Calculated properties

Crystal, Space group, Case, Theory, Remark, Result
otherwise clean germanium (001)-(2×1) surface, -, "reaction CH2* → CH* + H* (decomposition of an adsorbed fragment; the group's H moves to a surface Ge atom that is two bonds from its site) bridging the two atoms of one dimer (Ge and Ge), 2.56 nm² supercell", r²SCAN+rVV10, not checked against measurements; other bonds change too; the initial surface has a lower form; the surface rearranged as it relaxed, reaction energy (negative = exothermic) 1.27 eV
normal Al-O bond in the near-interface region of Al2O3 on As-terminated In0.5Ga0.5As(001), -, "1.0 Å into the amorphous Al2O3 from interface 1, the upper As-terminated (001) face of In0.5Ga0.5As against Al2O3, total charge 0, reaction: Al-O + NH3 → Al-NH2 + H-O", r²SCAN + harmonic transition-state theory, one path at one site in one model; the bonds that change differ from those named; an end point may not be fully relaxed; the products have a lower arrangement; only H's modes are counted; no tunnelling; not checked against measurements, "kr,H/kr,D at 125 °C 3.1; kr,H/kr,D at 400 °C 2.2"
amorphous Ta2O5 surface at a coverage of 4.7 OH per nm², -, "C atom (in C9H17N2Zr; bonded to H, 2 C and Zr; one of 5 alike) of the adsorbed product of the step O-H* + ZrCp(NMe2)3 → O-Zr(C5H5)(NMe2)2* + HNMe2, θ = 0.79 nm⁻²", PBEsol ΔSCF on r²SCAN+rVV10 geometries, "its lab check passed, but had no case like this; one small patch, and a learned potential made the glass; the surface is metastable, as it has a lower form; the product may have lower forms", "C 1s binding energy (referenced to the vacuum level of the adsorbate-free surface, calibrated to one measured line) 289.61 eV"
interstitial O in the Σ11 (113)[1-10] symmetric tilt GB of CaF2-structured CoSi2, -, A = 0.94 nm² per solute, PBEsol, not checked against measurements; it's nearly two separate defects in one place, "segregation energy at the most stable site, relative to an interstitial site in bulk CoSi2 (negative = favourable) -1.34 eV"
W(110) covered by half a monolayer of O in 3-fold hollow sites with (2×1) periodicity, -, "band of the antisymmetric deformation of CH3 bonded to Si (6 modes per cell) at the reacting site after the step SiMe3(NMe2) → SiMe3* + NMe2*, 1.1 nm² surface cell", PBEsol, not checked against measurements; the product may have lower forms, absolute IR intensity A per cell (E-field perpendicular to the surface) 7.2 km/mol
H at a regular Si–Si bond near the interface of SiO2 on relaxed (unstrained) Si0.25Ge0.75(001), -, "z = 0.7 Å into Si0.25Ge0.75, with z = 0 at interface 2", r²SCAN, one site in one model; the passivant doesn't stay bonded at the defect; the defect moves or rebonds away from this site; its rebonding leaves an atom further out short of a bond; the same calculation in HSE06 missed its lab check, (+1/-1) charge transition level above the VBM of Si0.25Ge0.75 0.21 eV
gaseous Zr(NHMe)(NMe2)3, -, name: tris(dimethylamido)(methylamido)zirconium, B2GP-PLYP-D3(BJ)//ωB97X-D3(BJ), not checked against measurements, ionisation energy (vertical) 7.40 eV; adiabatic ionisation potential (AIP) 6.75 eV
Cl_O defect in a-Ga-Zn-O (Ga/Zn = 5/1), -, "O site, originally CN = 3 with r(O–Ga) = 1.81, 1.92 Å and r(O–Zn) = 2.02 Å", HSE06 (relaxed in HSE06), a learned potential made the glass; not checked against measurements; one site in one model, reaction energy ΔE for V_O (charge 0) + ½Cl2 → filled site (charge +1) with EF at the conduction band minimum (negative if favourable) -0.60 eV; reaction energy ΔE for V_O (charge +2) + ½Cl2 → filled site (charge +1) with EF at the conduction band minimum (negative if favourable) -2.04 eV
Ga-Zn-O in the amorphous phase (Ga:Zn at. ratio 1:5), -, "O atom (neighbours Zn at 1.84 Å (which has 4 O), Zn at 1.98 Å (4 O), Zn at 1.99 Å (4 O), Zn at 2.09 Å (4 O)), sample 5, generated by quenching, no defect introduced, smeared by 1 eV, energy axis anchored to the peak position measured for ZnO", r²SCAN with half a core hole, such values missed their lab check; a learned potential made the glass, "X-ray absorption onset E_onset at the O K edge (0.25 Mb criterion) 531.96 eV; center of mass of the O K-edge XAS spectrum between 528 and 548 eV 538.85 eV; energy of the 1st of 3 peaks in the oxygen K-edge X-ray absorption spectrum 536.5 eV; E_peak (O K-edge XAS, 2nd of 3 peaks) 539.1 eV; energy of the 3rd of 3 peaks in the O K-edge XAS spectrum 545.0 eV"
Ga-Zn-O in the amorphous phase (Ga:Zn at. ratio 1:2), -, "O atom (bonded to 1 Ga and 3 Zn; 2.63 Å from the defect) at an O vacancy holding one H (charge -1; as H on metal; the missing O was bonded to 2 Ga and 1 Zn; nearest metals Zn at 1.8 Å, Ga at 1.9 Å, Ga at 2.1 Å, Zn at 2.7 Å and Ga at 3.4 Å)", r²SCAN, "not checked against measurements; a learned potential made the glass; metals trap two of the electrons, and in HSE06 such forms are almost never as stable as charge +1; without the cell's charged background, about 0.2 eV higher per unit of positive charge; with the core hole its sign may differ", "initial-state oxygen 1s core-electron binding energy minus its mean value in the film without defects 0.24 eV; O 1s binding energy shift without final-state effects, relative to the same atom in the absence of the defect -0.01 eV"
In-Ga-O in the amorphous phase (In:Ga at. ratio 3:1), -, "O atom (bonded to 4 In at 2.07 to 2.38 Å), pristine structure from quench run 7", r²SCAN with semicore states, such values missed their lab check; a learned potential made the glass, ¹⁷O C_Q -3.87 MHz
pristine mixed-dimer-terminated GaP(001)-2×4, -, "reaction CBr4(g) → CBr3* + Br* (dissociative adsorption; CBr3 goes to the P atom and Br to the Ga atom) at the two atoms of one dimer (bare Ga and bare P), 2.36 nm² supercell", ωB97M-V//r²SCAN+rVV10, not checked against measurements, "energy of adsorption before reaction, with negative values for bound states -0.51 eV; reaction energy from separated reactants to product -2.74 eV"
bare monoclinic ZrO2(-111), -, "C atom (in C4H9S; bonded to 2 H and 2 C; 2.5 Å above the adsorbate-free surface's top heavy atom) of reacted BuSH (split into C4H9S (on Zr) and H (on O)), coverage 0.75 per nm²", r²SCAN ΔSCF on r²SCAN+rVV10 geometries, not checked against measurements; other products may be lower, "core-level C 1s binding-energy shift (relative to C bonded to 2 H and 2 C in gaseous BuSH, 1.52 and 1.53 Å from its heavy neighbours) -0.81 eV; initial-state part of the C 1s shift (relative to C bonded to 2 H and 2 C in gaseous BuSH, 1.52 and 1.53 Å from its heavy neighbours) 0.50 eV; final-state (screening) part of the C 1s shift (relative to C bonded to 2 H and 2 C in gaseous BuSH, 1.52 and 1.53 Å from its heavy neighbours) -1.31 eV"
In2O3 in the amorphous state, -, "In atom (bonded to 6 O; 3.62 Å from the defect) at interstitial H (charge -1; as a hydroxyl; nearest metals In at 2.6 Å, In at 2.7 Å, In at 2.7 Å, In at 2.7 Å and In at 2.9 Å)", r²SCAN, "such values missed their lab check, which had only other elements; a learned potential made the glass; it may ionize in a larger cell; metals trap two of the electrons, and in HSE06 such forms are almost never as stable as charge +1", ¹¹⁵In quadrupolar coupling constant C_Q -318 MHz; ηQ 0.74
gaseous CFClBr2, -, name: dibromochlorofluoromethane, binary-encounter-Bethe (BEB) theory on G0W0 levels//ωB97X-D3(BJ), not checked against measurements, 100 eV total electron ionisation (EI) cross-section 13.5 Å²; 200 eV total electron ionisation (EI) cross-section 10.6 Å²; 500 eV total electron ionisation (EI) cross-section 6.19 Å²; 1000 eV total electron ionisation (EI) cross-section 3.74 Å²
melt-quenched amorphous InGaZnO4 (quench rate 270 K/ps), -, "O atom (neighbours Ga at 1.91 Å (which has 4 O), In at 2.17 Å (6 O), In at 2.20 Å (5 O), In at 2.27 Å (6 O)), sample 6, generated by quenching, no defect introduced, smeared by 1 eV, energy axis anchored to the peak position measured for ZnO", r²SCAN with a full core hole, such values missed their lab check; a learned potential made the glass, "X-ray absorption onset E_onset at the O K edge (0.25 Mb criterion) 532.02 eV; center of mass of the O K-edge XAS spectrum between 528 and 548 eV 538.47 eV; energy of the 1st of 4 peaks in the oxygen K-edge X-ray absorption spectrum 533.8 eV; E_peak (O K-edge XAS, 2nd of 4 peaks) 536.7 eV; energy of the 3rd of 4 peaks in the O K-edge XAS spectrum 538.7 eV; O K-edge XANES peak energy (peak 4 of 4) 540.8 eV"
the aqueous cleavage of the Si-C bond of Si(OH)3-CH3 (a cluster model of a low-k organosilicate) by HF2⁻, -, "no further explicit waters, etchant at 1 mol/L, associative path", B3LYP-D4/C-PCM, "this method missed its lab check; B3LYP-D4 and ωB97M-V disagree, so the saddle may be misplaced; with so few waters the barrier may be far off", ΔG(lower → upper point) at T = 25 °C using the barrier-determining pair from ωB97M-V 174.5 kJ mol⁻¹
the reaction Ru(acac)2(CO)2* → Ru(acac)(CO)2* + acac* on Ru(10-15) precovered with 5.9 NH per nm², -, "1.69 nm² cell, acac: acetylacetonate", RPBE//rev-vdW-DF2, "the layer rearranges into a higher form than its reference, and a lower one may exist; the search may have missed a lower arrangement of the layer; DFT didn't follow the whole path", "Ea,app (from the gas-phase reactant) 1.55 eV"
interstitial Al hopping along the (11-21) twin boundary in WC-type TaN, -, -, r²SCAN, not checked against measurements; some host atoms leave their sites in the lowest form, "defect segregation energy, E_seg, from the TaN bulk to the boundary (negative for attraction) -5.71 eV"
V_O near the a-SiO2/β-Ga2O3(-201) interface, -, "6.1 Å from interface 2 on the β-Ga2O3 side, 4-fold Ga-coordinated site", TASK, one site in one model; not converged with the cell's size; an unsure charge correction; the same calculation in HSE06 missed its lab check, "spacing of the (q/q−1) and (q+1/q) charge transition levels, U_eff = ε(q/q−1) − ε(q+1/q), at q = +1 -1.01 eV"
2H-MoS2, P63/mmc, "Re on Mo's site next to a vacancy of S, 2H polytype, at the measured lattice, charge +1, atom: Mo with 5 S at 2.37 to 2.39 Å, 2.4 Å from the defect", r²SCAN, -, ground-state Bader charge of Mo 1.14 e
solid Hf2(thd)2(OiPr)6, -, "molecular crystal, space group P-1, 1 formula unit per primitive cell, an ordered model of a disordered crystal", rev-vdW-DF2, -, mass per unit volume 1.530 g/cm^3; lowest optical phonon frequency at Γ 33 1/cm
In-Zn-O in the amorphous phase (In:Zn at. ratio 2:1), -, "O atom (bonded to 3 In and 1 Zn at 1.92 to 2.47 Å), pristine structure from quench run 5", LAK on r²SCAN geometries, such values missed their lab check; a learned potential made the glass, ¹⁷O C_Q 1.06 MHz
pristine anatase TiO2(001), -, "etch step HF(g) → F (on 1 Ti) + H (on 1 O), with the surface's Ti-O parted (HF splitting its H-F bond, starting over Ti and O), 1.28 nm² supercell", rev-vdW-DF2//r²SCAN+rVV10, "not checked against measurements; the surface is metastable, as it has a lower form", reaction energy relative to the separated reactants -2.40 eV
"Sr:Hf0.5Zr0.5O2 in the antipolar Pbca phase, 3.12 cation% Sr, with compensating V_O on 1.56% of O sites", -, "in-plane lattice fixed to the polar phase's (111) plane at -2% biaxial strain, most stable orientation of this phase, one Zr16Hf15SrO63 special quasirandom structure", LDA, not checked against measurements, shortest lattice parameter of the pseudocubic cell 4.948 angstrom; bpc (apc ≤ bpc ≤ cpc) 5.012 angstrom; longest pseudocubic lattice parameter 5.165 angstrom
gaseous AlOCl2, -, name: dichlorooxoaluminium, G0W0@ωB97X-D3(BJ)//ωB97X-D3(BJ), not checked against measurements, "IE of occupied level 7, numbered from the top with degenerate levels merged 13.8 eV; IE of occupied level 8, numbered from the top with degenerate levels merged 14.0 eV; IE of occupied level 9, numbered from the top with degenerate levels merged 14.2 eV; IE of occupied level 10, numbered from the top with degenerate levels merged 14.5 eV; IE of occupied level 11, numbered from the top with degenerate levels merged 15.5 eV; IE of occupied level 12, numbered from the top with degenerate levels merged 15.9 eV"
HfZrO4, P21, "Zn on Hf's site, an ordered alloy", r²SCAN, -, "net atomic charge of Zn from Bader analysis, defect charge state +2 1.39 e"
gas-phase dissociative ionization e⁻ + Al(CH2Ph)Cl2 → AlCl2⁺ + CH2Ph + 2 e⁻, -, -, CCSD(T)//ωB97X-D3(BJ), not checked against measurements, thermochemical threshold at 0 K 10.89 eV
the gas-phase ligand exchange GeH4 + Al(CH3)2Cl → GeH3Cl + AlH(CH3)2, -, -, ωB97X-D3(BJ), -, length of the new germanium–chlorine bond in the first reaction product 2.15 angstrom; Mayer bond index for the Ge-Cl bond formed in the first product 1.01; charge on Ge in the first product from Hirshfeld population analysis 0.33 e; r_Al–H (new bond in product 2) 1.59 angstrom; Mayer bond order between the newly bonded Al and H atoms in the second product 0.94; Hirshfeld (stockholder) charge on the second product's Al atom 0.55 e
HfO2 (hafnium oxide), Pca2_1, "Mg–Ti complex (Mg_Hf–Ti_Hf), charge -1, spin 1/2, about C1 symmetry, nucleus: O with 3 Hf at 2.03 to 2.22 Å, 2.58 Å from the atom with the most spin", HSE06, this charge is never the stable one; the electron may be partly the host's own, ¹⁷O isotropic hyperfine coupling constant -13.6 MHz; ¹⁷O anisotropic hfi parameter (A∥ − a)/2 -12.3 MHz; CQ(¹⁷O) 2.04 MHz; quadrupolar asymmetry parameter ηQ 0.57; local spin population from Voronoi analysis 0.069 electrons; atomic s spin population ρs (PAW sphere) 0.002 electrons
ligand-exchange reaction CpNi(allyl) + SiH(CH3)3 → CpNiH + Si(CH2CHCH2)(CH3)3 in the gas phase, -, -, PW6B95-D3(BJ)//ωB97X-D3(BJ), "not checked against measurements; part of the path wasn't followed, so the barrier may be higher", activation enthalpy at 298 K relative to the separated reactants on the singlet surface 108.6 kJ mol⁻¹
aqueous reaction of water with the SiGe model cluster Ge(SiH3)3-OH that breaks the Ge–O bond, -, "neat H₂O, direct path not via an adduct, 3 added explicit H₂O", PBE0-D3(BJ)/SMD//B3LYP-D4, this method missed its lab check, "relative Gibbs energy of the pre-reactive complex (25 °C, separated reactants as zero) 9.2 kJ mol⁻¹; ΔG‡ relative to separated reactants (Ge-O forming, Ge-O breaking, 4 H transfers, 25 °C) 107.8 kJ mol⁻¹; relative free energy of the product complex (PC) at 25 °C, with the sum of the isolated reactants set to zero 6.9 kJ mol⁻¹"